| Crystal | Symmetry | System | Functional | Remark | Result |
|---|---|---|---|---|---|
| Hf3InN4 | No. 221 | - | r2SCAN | - | formation energy from the elements -1.34 eV atom⁻¹ |
| Hf2PdIn | No. 123 | - | r2SCAN-L | - | atomic volume 19.7 Å³/atom |
| CaC2N2Se2 | C2/c | +3.6% uniaxial strain along [010], other dimensions held | r2SCAN | - | lowest q = 0 optical phonon frequency ν_opt (minus sign if imaginary) 46.32 cm-1 |
| WV2SiC4 | No. 156 | - | rSCAN | doubtful: it includes the strain energy of another functional's geometry | formation energy from the elements 0.07 eV atom⁻¹ |
| CuNiSb | No. 129 | - | r2SCAN | - | phonon-limited basal-plane resistivity at 300 K 14.85 μΩ cm; c-axis resistivity due to electron-phonon scattering at 300 K 14.76 μΩ cm; e-ph coupling constant 0.393; electronic mean free path at T = 300 K 6.731 nm |
| CoB | No. 63 | - | PBEsol | - | N(E) within ~0.2 eV of EF 0.350 states/eV per atom; average electron speed at the Fermi level 3.229 10⁵ m/s |
| Hf3TiC4 | No. 221 | - | PBEsol | - | formation energy from the elements -0.94 eV atom⁻¹ |
| LaYSc2Au4Ga4 | No. 12 | - | r2SCAN+SOC | - | N(E) within ~0.4 eV of EF 0.428 states/eV per atom |